Simulation summary

At the r²SCAN+rVV10 level, the band of the torsion of OH bonded to Si (one mode per cell) at the reacting site before the step O-HfBr3* + H → O-HfBr2* + HBr (earlier: HfBr4 binds at O-H and loses Br as HBr) on Q³ α-cristobalite SiO2(101) surface (4.9 SiOH nm⁻²) (1.6 nm² cell) (remark: such values missed their lab check in r2SCAN+rVV10) shows a wave number (harmonic) of 489 cm-1 and a harmonic wavenumber ν̃ of the deuterated analogue (D instead of H) of 351 cm-1.